MoPd5Cu2 in Fmmm
functional: r2SCAN+SOC
average DOS within approximately ±0.4 eV of the Fermi level: 0.718 states/eV per atom

Ta2MoAlN2 in P21/m
functional: HISS
average DOS within approximately ±0.4 eV of the Fermi level: 0.281 states/eV per atom

Ba2GaBi5 in I4mm
functional: TM
average DOS within approximately ±0.4 eV of the Fermi level: 0.521 states/eV per atom

ScRu2Ga2 in P4/mbm, neutral Sc on the Ru site (Sc_Ru), 30-atom cell
functional: r2SCAN+SOC
average DOS within approximately ±0.4 eV of the Fermi level: 0.480 states/eV per atom

YCu2Sb2S2O4 in I4/mmm
functional: rVV10
average DOS within approximately ±0.4 eV of the Fermi level: 0.342 states/eV per atom

AlB2-type ScB2 in P6/mmm, Sc-site Sr (Sr_Sc), 25% Sr
functional: HISS
average DOS within approximately ±0.4 eV of the Fermi level: 0.197 states/eV per atom

delafossite PdCoO2 in R-3m, Si substituting for Co, 1 in 7
functional: r2SCAN+rVV10
average DOS within approximately ±0.4 eV of the Fermi level: 0.310 states/eV per atom

Pt2Al3 in P-3m1
functional: optB86b-vdW
average DOS within approximately ±0.4 eV of the Fermi level: 0.190 states/eV per atom